Simulation summary

reaction CH3C(CH)CHC(CH3)CH2O* + O* → CH3C(C)CHC(CH3)CH2O* + OH* on the Ru(0001) surface by optB88-vdW//rev-vdW-DF2 (remark: not checked against measurements) -> ΔE_rxn (species adsorbed separately) 0.34 eV